Simulation summary

Crystal, Space group, Functional, Remark, Formation enthalpy [eV per atom]
TlSeS, "P21/c, monoclinic", DFT-LDA, doubtful: it includes the strain energy of another functional's geometry, -0.04
Fe3Se, "Cmcm, orthorhombic", hybrid DFT (HSE06), -, -0.06
YNiSi, "P-6m2, hexagonal", RPA@r2SCAN, doubtful: it includes the strain energy of another functional's geometry, -0.79
LuSbO4, "I41/a, tetragonal", MACE-MPA-0 (machine-learned potential), -, -2.55